First-principles data

At the r²SCAN+D3(BJ) level, the (100) In3Sc2 surface (P4/m, #83) (10.6 Å thick) shows a density of states within about 0.2 eV of the Fermi energy of 0.792 states/eV per atom.

At the HSE12s level, the (101) In4Pd5Hf surface (P4/mmm, #123) (9.7 Å thick) shows a density of states within about 0.2 eV of the Fermi energy of 0.423 states/eV per atom.

At the r²SCAN level, the (110) Ta2Ti4C5 surface (C2/m, #12) (8.8 Å thick) shows a density of states within about 0.2 eV of the Fermi energy of 0.495 states/eV per atom.

At the HSE03 level, the (010) RhNb surface (P21/m, #11) (6.8 Å thick) shows a density of states within about 0.2 eV of the Fermi energy of 1.038 states/eV per atom.

At the r²SCAN level, a (111)-oriented film of Co6Hf2B (approximately 9 Å thick, indexed in the ordered unit cell, with Ni on the outermost Co sites) shows a density of states within about 0.2 eV of the Fermi energy of 0.412 states/eV per atom, a spin polarisation of the electronic states near the Fermi level of -38.06 % and a largest atomic spin magnetic moment of 0.824 μB.

At the PBEsol+D4 level, the (001) rock-salt neptunium monosulfide surface (8.1 Å thick) shows a density of states within about 0.2 eV of the Fermi energy of 3.384 states/eV per atom, a spin polarisation of the electronic states near the Fermi level of 88.55 % and a largest atomic spin magnetic moment of 3.366 μB.

According to GGA-PBEsol, a (110)-oriented film of AlCo2Si (approximately 8 Å thick, indexed in the ordered unit cell, with Zn on the outermost Al sites) has a density of states within about 0.2 eV of the Fermi energy of 0.712 states/eV per atom, a spin polarisation of the electronic states near the Fermi level of -12.67 % and a largest atomic spin magnetic moment of 0.519 μB.

At the HISS level, the (311) surface of L12 MnNi3 (Pm-3m) (5.3 Å film) shows a density of states within about 0.2 eV of the Fermi energy of 0.247 states/eV per atom, a spin polarisation of the electronic states near the Fermi level of 0.01 % and a largest atomic spin magnetic moment of 4.291 μB.